{"formula": "Lu₂CAt₂", "sg": "P3̄m1, trigonal", "xc": "rev-vdW-DF2", "remark": "doubtful: it includes the strain energy of another functional's geometry", "formation energy [eV/atom]": -0.95}
{"formula": "TiMoSi", "sg": "Pnma, orthorhombic", "xc": "vdW-DF2", "remark": "doubtful: it includes the strain energy of another functional's geometry", "formation energy [eV/atom]": -0.39}
{"formula": "Zr₄RhGe", "sg": "I422, tetragonal", "xc": "rev-vdW-DF2", "remark": "doubtful: it includes the strain energy of another functional's geometry", "formation energy [eV/atom]": -0.61}
{"formula": "ordered Ta₀.₅Nb₀.₅Mo₅", "sg": "C2/m, monoclinic", "xc": "r²SCAN+SOC", "formation energy [eV/atom]": -0.07}
{"formula": "Cu3CoSe4", "sg": "P-43m", "xc": "HSE", "remark": "doubtful: it includes the strain energy of another functional's geometry", "formation energy [eV/atom]": -0.16}
{"formula": "Cu₂₁Si₂Ge", "sg": "Immm, orthorhombic", "xc": "PET-MAD-S 1.6 (machine-learned potential)", "formation energy [eV/atom]": -0.01}
{"formula": "Ag₂HgSnS₃Te", "sg": "Cm, monoclinic", "xc": "r²SCAN", "formation energy [eV/atom]": -0.28}
{"formula": "ZrCu₂Ga", "sg": "Fm3̄m, cubic", "xc": "GGA-PBEsol", "formation energy [eV/atom]": -0.33}
{"formula": "Ca2Pd3", "sg": "Cmce", "xc": "PET-OMat-S (machine-learned potential)", "formation energy [eV/atom]": -0.67}
{"formula": "Mn3Pd7", "sg": "C2/m", "xc": "HSE", "remark": "not the ground state; doubtful: it includes the strain energy of another functional's geometry", "formation energy [eV/atom]": -0.55}
{"formula": "Mn3Fe9CoNi2", "sg": "Cm", "xc": "GGA-PBEsol", "remark": "doubtful", "formation energy [eV/atom]": 0.04}
{"formula": "BaAu₂GaAl", "sg": "I4̄m2, tetragonal", "xc": "r²SCAN", "formation energy [eV/atom]": -0.63}